Computed values

bare monoclinic HfO2(-111), B atom (in B2H6; bonded to 4 H, and to Hf of the surface) of reacted B2H6 (rearranged), coverage 0.76 per nm² by r²SCAN ΔSCF on r²SCAN+rVV10 geometries (remark: not checked against measurements; other products may be lower) => B 1s core-level shift with respect to B bound to 4 H and another B in gaseous B<sub>2</sub>H<sub>6</sub> -3.22 eV, B 1s BE shift due to initial-state effects (ref. B bound to 4 H and B in B<sub>2</sub>H<sub>6</sub> vapour) -1.05 eV, final-state contribution to the B 1s core-level shift relative to B bonded to 4 H and B in gas-phase B<sub>2</sub>H<sub>6</sub> -2.17 eV
bare Ge(100) p(2×2) surface with tilted dimers, B atom (in B2H6; bonded to 3 H, and to Ge of the surface) of reacted B2H6 (rearranged), coverage 0.78 per nm² by HSE06 ΔSCF on r²SCAN+rVV10 geometries (remark: not checked against measurements; other products may be lower) => B 1s core-level shift with respect to B bound to 4 H and another B in gaseous B<sub>2</sub>H<sub>6</sub> -3.69 eV
cubic boron nitride (BN) (F-43m), v<sub>B</sub>-C<sub>N</sub>, charge -2, atom: B with 1 C at 1.55 Å and 3 N at 1.55 to 1.61 Å, 1.6 Å from the defect by HSE06 ΔSCF on r²SCAN geometries (remark: such values missed their lab check, which had only other elements) => B 1s core-level shift relative to the perfect crystal -2.01 eV
a-Si<sub>3</sub>N<sub>4</sub> with 4.3 NH<sub>2</sub>/nm² and 4.3 NH/nm², B atom (in B2H6; bonded to 3 H, and to N of the surface) of reacted B2H6 (rearranged), coverage 0.86 per nm² by PBEsol ΔSCF on r²SCAN+rVV10 geometries (remark: not checked against measurements; one small patch, and a learned potential made the glass; the surface is metastable, as it has a lower form; other products may be lower) => B 1s core-level shift with respect to B bound to 4 H and another B in gaseous B<sub>2</sub>H<sub>6</sub> -3.51 eV
w-aluminum nitride, C<sub>N</sub>-B<sub>Al</sub>, charge -1, atom: B with 1 C at 1.63 Å and 3 N at 1.69 to 1.74 Å, part of the defect by r²SCAN ΔSCF (remark: such values missed their lab check, which had only other elements) => B 1s BE shift referenced to the boron-on-aluminum defect with charge 0 -1.47 eV, initial-state term of ΔE<sub>B</sub>(B 1s) (reference: B on the Al site, defect charge 0) -1.31 eV, final-state contribution to the B 1s core-level shift relative to B on the Al site in charge state 0 -0.16 eV
diamond cubic Si (Fd-3m), As on Si's site next to B on Si's site, charge 0, atom: B with 3 Si at 2.09 Å and 1 As at 2.19 Å, part of the defect by PBEsol ΔSCF on r²SCAN geometries (remark: such values missed their lab check, which had only other elements; one k-point can split like atoms by about 0.3 eV) => B 1s BE shift referenced to the boron-on-silicon defect with charge -1 0.89 eV
amorphous SiO2 with 4.1 OH per nm², B atom (in BF2; bonded to 2 F, and to O of the surface) of reacted BF3 (split into BF2 (on O) and F (on Si)), coverage 0.69 per nm² by r²SCAN ΔSCF on r²SCAN+rVV10 geometries (remark: not checked against measurements; one small patch, and a learned potential made the glass; the surface is metastable, as it has a lower form; other products may be lower) => B 1s XPS peak shift in binding energy, referenced to B with 3 bonded F neighbours in BF<sub>3</sub> vapour -2.23 eV, B 1s CLS in the initial-state approximation, relative to B bonded to 3 F in an isolated BF<sub>3</sub> molecule -0.51 eV, screening contribution to the B 1s binding energy shift with respect to B bound to 3 F atoms in gaseous BF<sub>3</sub> -1.72 eV
cubic boron arsenide (F-43m), As<sub>B</sub>, charge +2, atom: B with 4 As at 2.05 to 2.07 Å, 3.4 Å from the defect by HSE06 ΔSCF on r²SCAN geometries (remark: such values missed their lab check, which had only other elements) => B 1s core-level shift relative to the perfect crystal 0.88 eV
Ru(0001), with a quarter layer of O in hcp hollows (2×2), B atom (bonded to 3 H, and to 3 Ru of the surface) of intact adsorbed BH3, coverage 0.99 per nm² by RPBE ΔSCF on r²SCAN+rVV10 geometries (remark: not checked against measurements; at best metastable, as a reacted form is lower) => shift in B 1s core ionisation energy (binding energy plus adsorbate-free surface work function) relative to boron attached to 3 H in BH<sub>3</sub> gas -4.48 eV
zinc-blende SiGe (F-43m), B<sub>Si</sub>, an ordered alloy, charge -1, atom: B with 4 Ge at 2.14 to 2.15 Å, part of the defect by r²SCAN ΔSCF (remark: such values missed their lab check, which had only other elements; metastable, as the same atoms form a lower defect; one k-point can split like atoms by about 0.3 eV) => B 1s BE shift referenced to the boron-on-germanium defect with charge -1 0.40 eV, initial-state term of ΔE<sub>B</sub>(B 1s) (reference: B on the Ge site, defect charge -1) 0.61 eV, final-state contribution to the B 1s core-level shift relative to B on the Ge site in charge state -1 -0.21 eV
bare (110) face of RuAl, B atom (bonded to 3 H, and to 2 Ru and Al of the surface) of intact adsorbed BH3, coverage 1.00 per nm² by r²SCAN ΔSCF on r²SCAN+rVV10 geometries (remark: not checked against measurements; partly dissociated, with a bond stretched by over 18%) => shift in B 1s core ionisation energy (binding energy plus adsorbate-free surface work function) relative to boron attached to 3 H in BH<sub>3</sub> gas -4.25 eV, initial-state B 1s binding energy shift (vs. B bound to 3 H in gaseous BH<sub>3</sub>, work function of the adsorbate-free surface added) 0.74 eV, B 1s binding-energy shift due to final-state effects, relative to boron bonded to 3 hydrogen atoms in gaseous BH<sub>3</sub>, after adding the work function of the surface without adsorbates -4.99 eV
Si2N2O (Cmc21), B on Si's site next to F on O's site, charge 0, atom: B with 3 N at 1.48 to 1.49 Å, part of the defect by r²SCAN ΔSCF (remark: such values missed their lab check, which had only other elements) => B 1s BE shift referenced to the boron-on-silicon defect with charge -1 0.29 eV, initial-state term of ΔE<sub>B</sub>(B 1s) (reference: B on the Si site, defect charge -1) 0.45 eV, final-state contribution to the B 1s core-level shift relative to B on the Si site in charge state -1 -0.16 eV
surface-hydroxylated (0001) α-Al<sub>2</sub>O<sub>3</sub> (areal density of bridging OH = 15.3 nm⁻²), B atom (in BCl2; bonded to 2 Cl, and to O of the surface) of the adsorbed product of the step O-H* + BCl3 → O-BCl2* + HCl, coverage 0.73 per nm² by HSE06 ΔSCF on r²SCAN+rVV10 geometries (remark: not checked against measurements; the product may have lower forms; less sure, as electrons probably drifted into a level that the hole pulls down) => B 1s XPS peak shift in binding energy, referenced to B with 3 bonded Cl neighbours in BCl<sub>3</sub> vapour -2.46 eV
4H-silicon carbide, O<sub>i</sub>-B<sub>C</sub>, 4H polytype, charge -1, on the C site with 4 Si at 1.89 Å, atom: B with 1 O at 1.43 Å and 3 Si at 1.89 to 1.90 Å, part of the defect by PBEsol ΔSCF on r²SCAN geometries (remark: such values missed their lab check, which had only other elements) => B 1s BE shift referenced to the boron-on-silicon defect with charge -1 -2.82 eV
clean NiSi(010) slab (Miller indices referred to the Pnma cell with b shortest), B atom (bonded to 3 Cl, and to Si of the surface) of intact adsorbed BCl3, coverage 0.89 per nm² by r²SCAN ΔSCF on r²SCAN+rVV10 geometries (remark: not checked against measurements; the thin slab distorts; the surface is metastable, as it has a lower form; at best metastable, as a reacted form is lower) => shift in B 1s core ionisation energy (binding energy plus adsorbate-free surface work function) relative to boron attached to 3 Cl in BCl<sub>3</sub> gas -3.98 eV, initial-state B 1s binding energy shift (vs. B bound to 3 Cl in gaseous BCl<sub>3</sub>, work function of the adsorbate-free surface added) -1.05 eV, B 1s binding-energy shift due to final-state effects, relative to boron bonded to 3 chlorine atoms in gaseous BCl<sub>3</sub>, after adding the work function of the surface without adsorbates -2.93 eV
pristine molybdenum (110) substrate, B atom (in BCl; bonded to Cl, and to 4 Mo of the surface) of reacted BCl3 (split into BCl (on Mo) and 2 × Cl (on Mo)), coverage 0.89 per nm² by r²SCAN ΔSCF on r²SCAN+rVV10 geometries (remark: not checked against measurements; other products may be lower) => shift in B 1s core ionisation energy (binding energy plus adsorbate-free surface work function) relative to boron attached to 3 Cl in BCl<sub>3</sub> gas -6.96 eV, initial-state B 1s binding energy shift (vs. B bound to 3 Cl in gaseous BCl<sub>3</sub>, work function of the adsorbate-free surface added) -3.01 eV, B 1s binding-energy shift due to final-state effects, relative to boron bonded to 3 chlorine atoms in gaseous BCl<sub>3</sub>, after adding the work function of the surface without adsorbates -3.95 eV
bare Rh(111), B atom (bonded to 3 H, and to 3 Rh of the surface) of intact adsorbed BH3, coverage 1.01 per nm² by PBEsol ΔSCF on r²SCAN+rVV10 geometries (remark: not checked against measurements) => shift in B 1s core ionisation energy (binding energy plus adsorbate-free surface work function) relative to boron attached to 3 H in BH<sub>3</sub> gas -3.82 eV
Ir(111)-(2×2) with 0.25 ML of O in fcc sites, B atom (bonded to O and 3 Ir of the surface) of reacted BH3 (split into B (on Ir and O), 2 × H (on Ir) and OH (with O from the slab, with no bond to the surface)), coverage 0.98 per nm² by r²SCAN ΔSCF on r²SCAN+rVV10 geometries (remark: not checked against measurements; other products may be lower) => shift in B 1s core ionisation energy (binding energy plus adsorbate-free surface work function) relative to boron attached to 3 H in BH<sub>3</sub> gas -2.34 eV, initial-state B 1s binding energy shift (vs. B bound to 3 H in gaseous BH<sub>3</sub>, work function of the adsorbate-free surface added) 2.48 eV, B 1s binding-energy shift due to final-state effects, relative to boron bonded to 3 hydrogen atoms in gaseous BH<sub>3</sub>, after adding the work function of the surface without adsorbates -4.82 eV
h-BN on monolayer MoS2, B atom (bonded to 3 N at 1.44 Å; 5.1 Å into the h-BN from the interface) in a stack by r²SCAN ΔSCF on HSE06+D3(BJ) geometries (remark: atoms' shifts narrowly missed their lab check; one small model of the interface) => core-level B 1s binding-energy shift (relative to the mean line inside the h-BN) 0.00 eV
wurtzite GaN (P63mc), B on Ga's site next to interstitial H, charge +1, atom: B with 3 N at 1.52 Å, part of the defect by r²SCAN ΔSCF (remark: such values missed their lab check, which had only other elements) => B 1s BE shift referenced to the boron-on-gallium defect with charge 0 0.34 eV, initial-state term of ΔE<sub>B</sub>(B 1s) (reference: B on the Ga site, defect charge 0) 0.31 eV, final-state contribution to the B 1s core-level shift relative to B on the Ga site in charge state 0 0.03 eV
bare (110) face of NiAl, B atom (in B2H5; bonded to 3 H and B, and to 2 Ni and Al of the surface) of reacted B2H6 (split into B2H5 (on Al and Ni) and H (on Ni)), coverage 1.08 per nm² by r²SCAN ΔSCF on r²SCAN+rVV10 geometries (remark: not checked against measurements; other products may be lower) => B 1s binding energy shift with respect to B bound to 4 H and another B in gaseous B<sub>2</sub>H<sub>6</sub> (adsorbate-free surface's work function added) -2.85 eV, initial-state contribution to the B 1s core-level shift relative to B bonded to 4 H and B in gas-phase B<sub>2</sub>H<sub>6</sub> (work function of the adsorbate-free surface added) 0.85 eV, final-state relaxation component of the B 1s chemical shift referenced to B bonded to 4 H and B in the free B<sub>2</sub>H<sub>6</sub> molecule after adding the work function of the surface without the adsorbate -3.70 eV
Si-terminated bare CoSi<sub>2</sub>(111) surface (outermost trilayer Si-Co-Si), B atom (bonded to 3 Cl, and to Co of the surface) of intact adsorbed BCl3, coverage 0.91 per nm² by r²SCAN ΔSCF on r²SCAN+rVV10 geometries (remark: not checked against measurements; at best metastable, as a reacted form is lower) => shift in B 1s core ionisation energy (binding energy plus adsorbate-free surface work function) relative to boron attached to 3 Cl in BCl<sub>3</sub> gas -2.84 eV, initial-state B 1s binding energy shift (vs. B bound to 3 Cl in gaseous BCl<sub>3</sub>, work function of the adsorbate-free surface added) 0.13 eV, B 1s binding-energy shift due to final-state effects, relative to boron bonded to 3 chlorine atoms in gaseous BCl<sub>3</sub>, after adding the work function of the surface without adsorbates -2.97 eV